Simulation summary

compound, space group, theory, V/N [Å3/atom]
tetragonal NiPtW, I4mm, DFT-PBEsol, 13.6